Simulation summary

r2SCAN run on Ti2GaN MAX phase finished: r2SCAN λ⟨ω²⟩ with spin-orbit correction where applied = 414 meV², α²F-weighted log-average phonon energy from r2SCAN, including any correction for SOC = 28.4 meV
r2SCAN+U run on CrSnAsO6 (#102) finished: D_calc = 6.10 g/cc, decomposition energy ΔEd (compound minus competing phases) = 28 meV/atom
HSE06 run on Tl2Cu2ZrTe4 (#12) finished: calculated Eg^dir = 0.18 eV
r2SCAN+rVV10 run on AlSe (#194) finished: highest directional κL at 300 K (r2SCAN+vdW) = 35.2 W/m-K
r2SCAN+rVV10 run on BaCu2O2 (I41/amd), (100) surface (remark: may be polar) finished: specific surface energy = 1.0 J/m2
r2SCAN+rVV10 run on AgZnGaTe3 (#20) finished: bulk modulus B = 50 GPa
AMSET without the carriers' screening of phonons (r2SCAN's bands fitted to HSE06's, with spin-orbit coupling) run on Li2BaSiTe4 (#121) finished: POP share of the total electron scattering rate at 900 K (pure crystal) = 98 %, AMSET peak σS² along the most favourable axis divided by σS² along the least favourable axis at equal n-type doping and 900 K = 1.2, (S²σ)_max along the best-performing axis (n-type, T = 900 K, AMSET) = 5.2 μW/(cm K²), electron conductivity σn at 900 K (10¹⁹ electrons/cm³, AMSET) = 26 S/cm, μe (n = 10¹⁹ cm⁻³, 900 K, AMSET) = 16 cm²/Vs
r2SCAN+rVV10 run on Na7Cd2 (#164), (20-21) surface plane finished: specific surface energy = 0.3 J/m2
PBE0 run on BaY2O4 (Pnma) finished: static k value = 18
r2SCAN run on tetragonal Sr2CoOsO6 finished: magnetic moment per atom = 0.0 Bohr magnetons per atom
vdW-DF-cx run on HfTaSe (#129) finished: magnetic moment per atom = 0.0 Bohr magnetons per atom
r2SCAN run on DyFe4Si2 (Pnnm), no spin finished: D_calc = 8.13 g/cc, Fermi-level density of states = 1.437 per eV per atom